Calculated properties

We ran evGW0@r²SCAN on tetragonal Al2CTe [I-42d] and found that its calculated smallest direct gap is 1.456 eV.

When tetragonal AlB3N4 [P-4m2] (uniaxially strained by -1.5% along [110]) is calculated with DD-RSH-CAM, the calculated smallest direct gap is 5.709 eV.

We ran DD-r²SCANH+SOC on CsAgF2 [R-3m] and found that its calculated smallest direct gap is 7.862 eV.

When trigonal Cd3Hg3S5Se [P3m1] is calculated with HSE, the calculated smallest direct gap is 0.646 eV.

We ran HSE on trigonal PdCs2C2 [P-3m1] and found that its calculated smallest direct gap is 2.628 eV.

When Cd3SnS4 [I-42m] is calculated with r²SCAN, the calculated smallest direct gap is 1.937 eV.

We ran evGW0@r²SCAN on Sn3P4 [P-43m] and found that its calculated smallest direct gap is 1.591 eV.

We ran r²SCAN on tetragonal Pt2Ti2GeSi [P-4m2] (biaxial ε_∥ = -2.4%, (001) plane) and found that its calculated smallest direct gap is 0.985 eV.